Calculated properties

Within r2SCAN+rVV10, FePd(001) (P4/mmm) deposited on NbC(100) (Fm-3m) is found to have a work of separation of 3.40 J m-2, a shortest interatomic distance across the interface of 1.95 Å and a Φ(film) − Φ(substrate) of 0.494 eV.

Within r2SCAN+rVV10, Pnma MoO3(100) on Pm-3m ScF3(110) is found to have a work of separation of 0.390 J m-2, a shortest interatomic distance across the interface of 2.48 Å and an interface dipole of -1.61 eV.

I4/mmm Ba2ZrO4(001) on I4/m Ba2CaWO6(001) was studied in r2SCAN+rVV10, where its work of separation equals 2.29 J m-2, its shortest interatomic distance across the interface equals 1.99 Å and its interface dipole equals -1.42 eV.

Within r2SCAN+rVV10, La2Hf2O7(110) (Fd-3m) deposited on YNiSb(110) (F-43m) is found to have a work of separation of 0.942 J m-2, a shortest interatomic distance across the interface of 1.99 Å and an interface dipole of -0.989 eV.

Sn(101) (I4_1/amd) deposited on AgCoO2(0001) (P6_3/mmc) was studied in r2SCAN+rVV10 (remark: this method failed a lab check: work of separation), where its work of separation equals 2.26 J m-2.

Within r2SCAN+rVV10, Cs2S(001) (Pnma) deposited on BaO(100) (Fm-3m) is found to have a work of separation of 0.301 J m-2, a shortest interatomic distance across the interface of 3.20 Å and an interface dipole of -0.496 eV.

Ti(0001) (P6_3/mmc) deposited on AlInAs2(112) (P-4m2) [zincblende (110)], lattice match 3 was studied in r2SCAN+rVV10 (remark: this method failed a lab check: work of separation), where its work of separation equals 2.72 J m-2.

P63/mmc Cr2AlC(0001) on P2/c LuTaO4(010) was studied in r2SCAN+rVV10 (remark: this method failed a lab check: work of separation), where its work of separation equals 1.71 J m-2.